Simulation summary

| crystal | space group | system | functional | result |
|---|---|---|---|---|
| hexagonal TiTaSi2 (11-20) | #187 | 4.4 Å thick film | GGA-PBE | calculated energy band gap 0.00 eV |
| zirconium (Zr) | - | (111) film, ~10 Å thick, outermost Zr replaced by Hf | RPBE | workfunction 4.27 eV |
| trigonal Bi3Te2Se | #156 | - | PBE+D3 | VRH shear modulus G 21.82 GPa; VRH Young's modulus 54.26 GPa; elastic tensor component C11 76.45 GPa; elastic tensor component C12 21.03 GPa |
| Fe2P-type dicobalt phosphide | - | - | GGA-PBE | calculated energy band gap 0.00 eV |